First-principles data

## galena (PbS) (Fm3̄m), ruthenium interstitial (Ruᵢ)
DD-RSH-CAM results
nearest-neighbour Ru–S distance, charge state +3: 2.37 Å
nearest-neighbour Ru–S distance, charge state +2: 2.41 Å
nearest-neighbour Ru–S distance, charge state +1: 2.54 Å
nearest-neighbour Ru–S distance, charge state 0: 2.40 Å